{"formula": "Ca4CdCuO6", "sg": "C2/m", "xc": "MACE-MPA-0 (machine-learned potential)", "remark": "doubtful: the cell and its end members may not have kept one structure", "energy relative to the composition-weighted average of Ca2CuO3 and Ca2CdO3 in their Immm forms [meV atom⁻¹]": 5.156}